| Compound | Space group | Case | Method | Remark | Highest phonon wavenumber at q = 0 (without LO–TO splitting) [cm-1] |
|---|---|---|---|---|---|
| Rh4As4Se3S | Cm, monoclinic | - | PBEsol | without LO-TO splitting | 336 |
| In3Ga5P2As6 | R3m | - | MACE-MPA-0 (machine-learned potential) | without LO-TO splitting | 342 |
| CaFe3ZnAl | P2/m, monoclinic | - | PBEsol | without LO-TO splitting | 378 |
| ZnRhF6 | R-3 | +0.8% biaxial strain in the (0001) plane | PBEsol | without LO-TO splitting | 598 |
| HfZrNi4B4 | Cmmm, orthorhombic | +3.6% shear, axes [001] and [010] | PET-MAD-S 1.6 (machine-learned potential) | without LO-TO splitting | 562 |
| ScIn2Ga2N5 | Imm2 | - | PBEsol | without LO-TO splitting | 662 |
| Ba2Sc2Si2O | I4/mmm, tetragonal | - | SevenNet-l3i5 (machine-learned potential) | without LO-TO splitting | 324 |
| Cs2TiBr5I | I4mm, tetragonal | +1% biaxial (110) strain at constant perpendicular cell length | r2SCAN | without LO-TO splitting | 253 |
| CsK4CuO2S | P4/mmm, tetragonal | lattice parameters set to RbK4CuO2S values | PBEsol | without LO-TO splitting | 667 |
| C54 TiGe2 | Fddd | -1.5% uniaxial strain along [001], other dimensions held | r2SCAN | without LO-TO splitting | 334 |
| Na3TeO3F3 | R3, rhombohedral | - | SevenNet-l3i5 (machine-learned potential) | without LO-TO splitting | 748 |
| CuAuZnSiSe4 | I-4, tetragonal | - | PBEsol | without LO-TO splitting | 368 |
| Nb2SnSe6 | P-3m1, trigonal | - | HSE06+D3(BJ) | without LO-TO splitting | 315 |
| Cs2KAt3 | P-3m1 | on the lattice of Rb2KAt3 | r2SCAN | without LO-TO splitting | 116 |
| RbCa2Cl5 | Immm, orthorhombic | +2.4% shear, axes [010] and [100] | PBEsol | without LO-TO splitting | 253 |
| VCrIr3Mn3 | P-6m2, hexagonal | uniaxial [11-20] strain of +1% | PBEsol | without LO-TO splitting | 293 |